Simulation summary

Within GGA-PBEsol, As on the O site in alpha-Ga$_{2}$O$_{3}$ (charge +5, As relaxed off the site, like an interstitial beside a vacancy) is found to have an As self-force constant along the softest principal axis of 10.9 eV/Å², an on-site force constant of As along the intermediate principal axis of 22.8 eV/Å² and an As self-force constant along the stiffest principal axis of 29.5 eV/Å².

An As interstitial in MgO (charge -1) was studied in HSE06, where its As self-force constant along the softest principal axis equals 22.0 eV/Å², its on-site force constant of As along the intermediate principal axis equals 22.0 eV/Å² and its As self-force constant along the stiffest principal axis equals 38.1 eV/Å².

Within HSE06, As on Hf's site in monoclinic HfO2 [P21/c] (charge +1) is found to have an As self-force constant along the softest principal axis of 24.7 eV/Å², an on-site force constant of As along the intermediate principal axis of 31.9 eV/Å² and an As self-force constant along the stiffest principal axis of 34.6 eV/Å².